formula  space group  system  functional  computed energy gap between occupied and unoccupied states [eV]
trirutile lithium hexafluorotitanate  -  oxygen substitutional on fluorine (OF) (site 1 of 2), 8.33% O  AM05  0.208
TiSnPt2S8  P2/m, monoclinic  neutral sulfur antisite on the platinum site (SPt) (site 2 of 2), 24-atom cell  HSE06  0.042